Calculations on gaseous B(NH2)(NHtBu)2 (name: aminobis(tert-butylamino)borane) with ωB97X-D3(BJ) yield a Hirshfeld charge q(B) of 0.18 e, a Hirshfeld charge of the amido ligand of -0.08 e and a Hirshfeld charge on each tert-butylamido ligand of -0.05 e.